DFT results

MnGe6Se8 in R-3 by r²SCAN+rVV10 → field gradient Vzz (Mn) 0.38 ×10²¹ V/m², field gradient's asymmetry (Mn) 0.00, quadrupole coupling size (Mn) 3.04 MHz, highest NQR line (Mn) 0.912 MHz, field gradient Vzz (Ge) -6.63 ×10²¹ V/m², field gradient's asymmetry (Ge) 0.17
SrAgP in P-6m2 by r²SCAN → field gradient Vzz (Sr) -2.03 ×10²¹ V/m², field gradient's asymmetry (Sr) 0.00, quadrupole coupling size (Sr) 14.9 MHz, highest NQR line (Sr) 2.49 MHz, field gradient Vzz (Ag) 24.1 ×10²¹ V/m², field gradient's asymmetry (Ag) 0.00
NaBaAgGeS4 in I-4 by r²SCAN → field gradient Vzz (Na) 1.63 ×10²¹ V/m², field gradient's asymmetry (Na) 0.00, quadrupole coupling size (Na) 4.09 MHz, highest NQR line (Na) 2.05 MHz, field gradient Vzz (Ag) 12.4 ×10²¹ V/m², field gradient's asymmetry (Ag) 0.00
Cs2MnSn3O8 in R3m by r²SCAN+U → field gradient Vzz (Mn) 5.54 ×10²¹ V/m², field gradient's asymmetry (Mn) 0.00, quadrupole coupling size (Mn) 44.2 MHz, highest NQR line (Mn) 13.3 MHz, field gradient Vzz (Sn) 12.4 ×10²¹ V/m², field gradient's asymmetry (Sn) 0.01
Sr2LaBiO6 in P21/c by r²SCAN → field gradient Vzz (Sr) -5.74 ×10²¹ V/m², field gradient's asymmetry (Sr) 0.38, quadrupole coupling size (Sr) 42.3 MHz, highest NQR line (Sr) 6.97 MHz, field gradient Vzz (La) 4.58 ×10²¹ V/m², field gradient's asymmetry (La) 0.87
RbAgZrBr6 in P-31c by r²SCAN+rVV10 → field gradient Vzz (Zr) -1.01 ×10²¹ V/m², field gradient's asymmetry (Zr) 0.00, quadrupole coupling size (Zr) 4.31 MHz, highest NQR line (Zr) 1.29 MHz, field gradient Vzz (Br) 12.6 ×10²¹ V/m², field gradient's asymmetry (Br) 0.49
Zr5Si2Se2 in Cmce by r²SCAN → field gradient Vzz (Si) 1.86 ×10²¹ V/m², field gradient's asymmetry (Si) 0.48, field gradient Vzz (Se) -4.90 ×10²¹ V/m², field gradient's asymmetry (Se) 0.62
Zr2GaAl3 in R-3m by r²SCAN → field gradient Vzz (Zr) -0.17 ×10²¹ V/m², field gradient's asymmetry (Zr) 0.00, quadrupole coupling size (Zr) 0.720 MHz, highest NQR line (Zr) 0.216 MHz, field gradient Vzz (Ga) 1.62 ×10²¹ V/m², field gradient's asymmetry (Ga) 0.00